Calculated properties

compound, symmetry, case, theory, remark, result
monoclinic LaO4V, -, "substitutional titanium impurity at the lanthanum site, site fraction 1/4", PBEsol+DMFT, -, max. long-lived d moment (PM state) 0.921 Bohr magnetons; maximum instantaneous local moment of a d shell 1.626 Bohr magnetons
intermetallic Co2AgCu, "I4/mmm, #139", -, PBEsol+DMFT, -, max. long-lived d moment (PM state) 1.422 Bohr magnetons; maximum instantaneous local moment of a d shell 1.776 Bohr magnetons
hafnium chromium zinc nitride Hf5Cr3Zn4N4, "Cm, #8", -, PBEsol+DMFT, -, max. long-lived d moment (PM state) 3.218 Bohr magnetons; maximum instantaneous local moment of a d shell 3.536 Bohr magnetons
barium lanthanum iron oxide Ba2LaFeO6, "Fm-3m, #225", "substitutional rubidium impurity at the barium site, site fraction 1/8", PBEsol+DMFT, not the ground state, max. long-lived d moment (PM state) 2.895 Bohr magnetons; maximum instantaneous local moment of a d shell 3.158 Bohr magnetons
potassium manganese fluoride KMnF3, "P2_1/m, #11", "(100) surface, 8.8 Å thin film", PBEsol+DMFT, not the ground state, max. long-lived d moment (PM state) 4.914 Bohr magnetons; maximum instantaneous local moment of a d shell 4.922 Bohr magnetons
calcium nickel ruthenium oxide CaNi2RuO6, "R3, #146", "substitutional aluminum impurity at the ruthenium site, site fraction 1/4", PBEsol+DMFT, -, max. long-lived d moment (PM state) 2.438 Bohr magnetons; maximum instantaneous local moment of a d shell 2.742 Bohr magnetons
calcium rhodium palladium nitride Ca2RhPdN, "P4/mmm, #123", "substitutional oxygen impurity at the nitrogen site, site fraction 1/6", PBEsol+DMFT, -, max. long-lived d moment (PM state) 0.094 Bohr magnetons; maximum instantaneous local moment of a d shell 1.200 Bohr magnetons
zirconium titanium tantalum nitride ZrTiTa2N4, "Pmm2, #25", -, PBEsol+DMFT, -, max. long-lived d moment (PM state) 0.137 Bohr magnetons; maximum instantaneous local moment of a d shell 1.440 Bohr magnetons
Mo2S3Te5V2, "P3m1, #156", "substitutional indium impurity at the molybdenum site (site 1 of 2), site fraction 1/6", PBEsol+DMFT, -, max. long-lived d moment (PM state) 0.810 Bohr magnetons; maximum instantaneous local moment of a d shell 2.036 Bohr magnetons
manganese iron cobalt germanide Mn3FeCoGe3, "P6_322, #182", -, PBEsol+DMFT, -, max. long-lived d moment (PM state) 2.700 Bohr magnetons; maximum instantaneous local moment of a d shell 3.084 Bohr magnetons
yttrium cobalt zinc germanide Y2Co3ZnGe4, "P-4m2, #115", "neutral vacancy on the cobalt sublattice (5-fold site), 30-atom supercell", PBEsol+DMFT, -, max. long-lived d moment (PM state) 0.601 Bohr magnetons; maximum instantaneous local moment of a d shell 1.503 Bohr magnetons
intermetallic Ru2CoPtAl4, "Cmmm, #65", "neutral vacancy on the cobalt sublattice, 32-atom supercell", PBEsol+DMFT, -, max. long-lived d moment (PM state) 0.215 Bohr magnetons; maximum instantaneous local moment of a d shell 1.367 Bohr magnetons
V2W5C2N5, P3m1, -, PBEsol+DMFT, -, max. long-lived d moment (PM state) 0.126 Bohr magnetons; maximum instantaneous local moment of a d shell 1.716 Bohr magnetons
ZnCo3Te4O12, P-1, -, PBEsol+DMFT, not the ground state, max. long-lived d moment (PM state) 2.880 Bohr magnetons; maximum instantaneous local moment of a d shell 2.903 Bohr magnetons
intermetallic TiCo3Al2, "P4/mmm, #123", -, PBEsol+DMFT, -, max. long-lived d moment (PM state) 0.286 Bohr magnetons; maximum instantaneous local moment of a d shell 1.592 Bohr magnetons; m*/m_band 1.536
rhodium copper sulfide Rh3Cu3S8, "R-3m, #166", "substitutional phosphorus impurity at the sulfur site (next to 1 Cu and 3 Rh), 12.5% P substitution", PBEsol+DMFT, -, max. long-lived d moment (PM state) 0.082 Bohr magnetons; maximum instantaneous local moment of a d shell 1.225 Bohr magnetons